One impact of a neutral 75 eV Ar atom on Br-passivated 2×1 Si(100) surface with each dimer atom capped by a single Br (normal incidence, aimed 0.1 Å from the highest Si atom, on a line passing 0.77 Å from an Br 2.1 Å above the top and 0.10 Å from an Si at the top, slab at 0 K, depths below the host's highest atom, negative above it) was studied in r2SCAN molecular dynamics (remark: the total energy wasn't well conserved; one trajectory, not a mean), where its kinetic energy of the projectile (at 0.7 fs) equals 75.01 eV, its kinetic energy of the projectile (at 4.1 fs) equals 74.97 eV, its kinetic energy of the projectile (at 7.5 fs) equals 74.28 eV, its kinetic energy of the projectile (at 11 fs) equals 69.64 eV, its kinetic energy of the projectile (at 14.7 fs) equals 49.70 eV and its kinetic energy of the projectile (at 17.4 fs) equals 29.42 eV.

Within r2SCAN molecular dynamics, one impact of a neutral 25 eV Ar atom on bare a-Al₂O₃ surface (at normal incidence, aiming point 0.1 Å from the highest-lying atom (O), impact line 0.10 Å from top O and 1.49 Å from Al 0.5 Å deeper than the top, slab temperature 0 K, depths taken below the host's highest atom, negative above it) (remark: the total energy wasn't well conserved; one trajectory, not a mean; a learned potential made the glass) is found to have a kinetic energy of the projectile (at 1.2 fs) of 25.01 eV, a kinetic energy of the projectile (at 7.1 fs) of 24.83 eV, a kinetic energy of the projectile (at 13.1 fs) of 22.91 eV, a kinetic energy of the projectile (at 19.8 fs) of 13.23 eV, a kinetic energy of the projectile (at 21.4 fs) of 10.41 eV and a kinetic energy of the projectile (at 31.9 fs) of 2.38 eV.

Within r2SCAN molecular dynamics, one impact of a neutral 50 eV Ar atom on amorphous SiO2 with 2.1 OSiMe3 and 2.1 OH per nm² (incident along the normal, on a line that passes 1.65 Å from H 1.5 Å above the top and 0.92 Å from O 1.2 Å below the top, slab at 0 K, depths below the host's highest atom, negative above it) (remark: the total energy wasn't well conserved; one trajectory, not a mean; a learned potential made the glass) is found to have a kinetic energy of the projectile (at 26.2 fs) of 41.31 eV, a kinetic energy of the projectile (at 29.8 fs) of 32.89 eV, a kinetic energy of the projectile (at 73.1 fs) of 12.48 eV, a kinetic energy of the projectile (at 162.6 fs) of 3.93 eV, a kinetic energy of the projectile (at 278.9 fs) of 3.10 eV and a kinetic energy of the projectile (at 393.7 fs) of 3.08 eV.

One impact of a neutral 25 eV F atom on fluorinated m-HfO₂(1̄11) slab with F coverage of 18.3 nm⁻² (normal incidence, aimed 0.1 Å from the highest Hf atom, on a line passing 0.54 Å from an F 1.8 Å above the top and 0.10 Å from an Hf at the top, slab at 0 K, depths below the host's highest atom, negative above it) was studied in r2SCAN molecular dynamics (remark: one trajectory, not a mean), where its kinetic energy of the projectile (at 0.6 fs) equals 25.02 eV, its kinetic energy of the projectile (at 4.5 fs) equals 25.06 eV, its kinetic energy of the projectile (at 8.5 fs) equals 23.96 eV, its kinetic energy of the projectile (at 12.9 fs) equals 14.11 eV, its kinetic energy of the projectile (at 14.4 fs) equals 10.38 eV and its kinetic energy of the projectile (at 19.7 fs) equals 9.62 eV.

One impact of a neutral 25 eV Ar atom on (100) face of TiN with no adsorbed species (along the surface normal, targeted 0.1 Å off the highest Ti atom, path 0.10 Å from Ti (0.2 Å deep) and 0.10 Å from N (2.2 Å deep), 0 K slab, depth zero at the host's highest atom, positive downward) was studied in r2SCAN molecular dynamics (remark: one trajectory, not a mean), where its kinetic energy of the projectile (at 46.1 fs) equals 2.19 eV, its kinetic energy of the projectile (at 63.2 fs) equals 2.94 eV, its kinetic energy of the projectile (at 81.1 fs) equals 3.17 eV, its kinetic energy of the projectile (at 97.6 fs) equals 3.21 eV, its kinetic energy of the projectile (at 114.8 fs) equals 3.18 eV and its kinetic energy of the projectile (at 131.7 fs) equals 3.16 eV.

Within r2SCAN molecular dynamics, one impact of a neutral 25 eV Ar atom on β-Si₃N₄(0001) terminated by 6.0 NH₂ and 6.0 NH per nm², dosed with 2.7 HCl per nm² (normal impact, aimed 0.1 Å from the top Si atom, perpendicular distances of the path 1.66 Å to H 4.3 Å above the top and 1.73 Å to N 3.3 Å above the top, slab temperature 0 K, depth zero at the host's highest atom, positive into the slab, negative above) (remark: the total energy wasn't well conserved; one trajectory, not a mean) is found to have a kinetic energy of the projectile (at 1.2 fs) of 25.01 eV, a kinetic energy of the projectile (at 7.1 fs) of 25.00 eV, a kinetic energy of the projectile (at 13 fs) of 24.75 eV, a kinetic energy of the projectile (at 18.9 fs) of 23.76 eV, a kinetic energy of the projectile (at 25 fs) of 21.98 eV and a kinetic energy of the projectile (at 31.2 fs) of 20.64 eV.

One impact of a neutral 25 eV Kr atom on bare W(110) (incident along the normal, aimed at a point 0.1 Å from the highest W atom, on a line that passes 0.10 Å from W at the top and 1.48 Å from W 2.1 Å below the top, slab at 0 K, depths below the host's highest atom, negative above it) was studied in r2SCAN molecular dynamics (remark: one trajectory, not a mean), where its kinetic energy of the projectile (at 61.9 fs) equals 5.27 eV, its kinetic energy of the projectile (at 79.8 fs) equals 6.07 eV, its kinetic energy of the projectile (at 97.1 fs) equals 6.25 eV and its kinetic energy of the projectile (at 114.2 fs) equals 6.26 eV.

One impact of a neutral 50 eV Ar atom on bare (111) face of Cu (30° off-normal incidence, aimed along a line 0.44 Å from one top-layer Cu atom and 1.77 Å from another, substrate temperature 0 K, depths relative to the highest substrate atom, negative above it) was studied in r2SCAN molecular dynamics (remark: one trajectory, not a mean), where its kinetic energy of the projectile (at 0.8 fs) equals 50.02 eV, its kinetic energy of the projectile (at 5 fs) equals 49.96 eV, its kinetic energy of the projectile (at 9.2 fs) equals 49.81 eV, its kinetic energy of the projectile (at 13.4 fs) equals 49.20 eV, its kinetic energy of the projectile (at 17.7 fs) equals 45.61 eV and its kinetic energy of the projectile (at 22.5 fs) equals 15.40 eV.